r2SCAN predicts that LiSc2SbO6 (space group R3) has a ⟨q_Bader⟩(Li) of 0.91 e, a ⟨q_Bader⟩(Sc) of 2.13 e, a ⟨q_Bader⟩(Sb) of 3.01 e and a ⟨q_Bader⟩(O) of -1.36 e. r²SCAN+rVV10 gives C₈H₉NO₃ (space group P2₁, #4) a ⟨q_Bader⟩(C) of 0.31 e, a ⟨q_Bader⟩(H) of 0.26 e, a ⟨q_Bader⟩(O) of -1.19 e and a ⟨q_Bader⟩(N) of -1.32 e.